Computed values

Compound  Symmetry  Theory  Result
orthorhombic BaLa2TiO5  Immm  hybrid DFT (HSE06)  max abs(m) in Ti atomic spheres 0.60 μ_B
orthorhombic SrPdBi3  Pmn21  r2SCAN+rVV10  Vzz(Sr) -3.85 ×10²¹ V/m²; asymmetry parameter of the electric field gradient at Sr 0.75; Sr NQCC (absolute value) 28.4 MHz; highest Sr NQR frequency 4.51 MHz; Vzz(Pd) -2.30 ×10²¹ V/m²; asymmetry parameter of the electric field gradient at Pd 0.41
orthorhombic In2S3  Imm2  r2SCAN+rVV10  Vzz(In) -9.96 ×10²¹ V/m²; asymmetry parameter of the electric field gradient at In 0.13; In NQCC (absolute value) 186 MHz; highest In NQR frequency 30.9 MHz
CaSnVO5  C2/c  r2SCAN+U  modulus of the V atomic spin moment with SO coupling 0.72 μ_B